DFT results

When C replacing N (next to 4 Ga) in monoclinic AlGa3N2P2 in Cm, no. 8 (substituted fraction x = 1/8) is calculated with DFT-PBEsol, the ΔE_sub is 2.02 eV.
We ran DFT-r2SCAN on Au replacing Pd (site 1 of 3) in trigonal NiPd5 in P-3m1, no. 164 (substituted fraction x = 1/20) (remark: doubtful: it includes the strain energy of another functional's geometry) and found that its ΔE_sub is -0.19 eV.
We ran PET-MAD-S 1.6 (machine-learned potential) on Se replacing Te in cubic Mg3CTe in Pm-3m, no. 221 (substituted fraction x = 1/8) and found that its ΔE_sub is -0.62 eV.
When Al replacing Zn (site 1 of 2) in trigonal ordered Mg0.5Zn0.5O in P3m1, no. 156 (substituted fraction x = 1/8) is calculated with PBE+D3(BJ) (remark: doubtful: it includes the strain energy of another functional's geometry), the ΔE_sub is -2.15 eV.
When Sb replacing Sn (next to 4 Sn) in trigonal Sn2SiGe3 in P3m1, no. 156 (substituted fraction x = 1/12) is calculated with DFT-PBE (remark: doubtful), the ΔE_sub is 0.12 eV.
We ran PET-OMat-S (machine-learned potential) on Sn replacing Ge (site 1 of 3) in monoclinic ordered Ge0.3Si0.7 in Cm, no. 8 (substituted fraction x = 1/9) and found that its ΔE_sub is 0.47 eV.
We ran DFT (LDA) on N replacing C (site 6 of 8) in triclinic HfSiC2 in P1, no. 1 (substituted fraction x = 1/16) (remark: doubtful: it includes the strain energy of another functional's geometry) and found that its ΔE_sub is -3.16 eV.
When Hg replacing Al in hexagonal AlB2 in P6/mmm, no. 191 (substituted fraction x = 1/8) is calculated with DFT-r2SCAN, the ΔE_sub is 4.30 eV.